Calculated properties

[HSEsol] NaCl-type ytterbium(II) sulfide: lattice constant a = 5.633 Å; vs experiment: a = 5.692 Å
[MACE-MPA-0 (a learned potential that was trained on PBE), at its own relaxed structure and not DFT's] OsO2 in P42/mnm: energy of formation = -0.82 eV/atom; vs experiment: formation enthalpy = -70.4 kcal/mol, or -1.02 eV/atom (298 K)